Calculated properties

crystal	symmetry	system	functional	remark	result
NbInO2	R-3m	-	r²SCAN	without LO-TO splitting	top zone-centre optical mode 490 1/cm
Ba3Lu2Se6	I4/mmm	-	MACE-MPA-0 (machine-learned potential)	without LO-TO splitting	top zone-centre optical mode 221 1/cm
BaBi2O4	C2/m	-	MACE-MPA-0+D3(BJ) (machine-learned potential)	without LO-TO splitting	top zone-centre optical mode 643 1/cm
Nb4AsP3	C2	-0.75% isotropic strain within the (001) plane	optB88-vdW	-	electronic DOS in a window of about ±0.2 eV centered on the Fermi energy 0.125 states/eV per atom
Pt4InGa3Ge4	P-43m	-	GGA-PBEsol	-	Poisson's ratio (Voigt–Reuss–Hill average) 0.406; longitudinal wave velocity of the polycrystalline aggregate 3.896 km/s; polycrystalline shear wave velocity 1.548 km/s; θD from elastic constants 198.7 K
SrCaAg2Zn2Si4	C222	-	MACE-MPA-0 (machine-learned potential)	-	volume 19.4 Å³ per atom
ZnN2F2	C2/m	-	r²SCANh	-	calculated Eg^dir 6.631 eV
La3Sb2Se	P-3m1	-	PET-OMat-S (machine-learned potential)	-	formation energy -1.52 eV/atom